First-principles data

PtSeS/PtTeS van der Waals heterostructure by r²SCAN+rVV10 with HSE06 band edges (remark: this method failed a lab check: barrier for holes) => hole barrier from the lower sheet into the upper 0.286 eV
BiOBr/SnS2 van der Waals heterostructure by r²SCAN+rVV10 with HSE06 band edges (remark: this method failed a lab check: barrier for holes) => hole barrier from the lower sheet into the upper 0.569 eV